Computed values

Q: What does ωB97X-D3(BJ) give for the gas-phase oxidative addition RhCp(CO) + SiHCl3 → RhH(SiCl3)Cp(CO)?
A: The Hirshfeld charge q_Rh in reactant 1 is 0.22 e, the length of the reacting Si–H bond in the second reactant is 1.47 angstrom, the Si-H Mayer BO (reacting bond, reactant 2) is 0.94 and the q(Si) (Hirshfeld, second reactant) is 0.35 e.

Task: estimate the ωB97X-D3(BJ) result for the gas-phase oxidative addition Rh(EtCp) + CH3CH2I → Rh(C2H5)(EtCp)I.
Answer: Hirshfeld charge q_Rh in reactant 1 0.23 e, length of the reacting C–I bond in the second reactant 2.13 angstrom, C-I Mayer BO (reacting bond, reactant 2) 1.03 and Hirshfeld charge q(C) at the reaction centre of the second reactant -0.08 e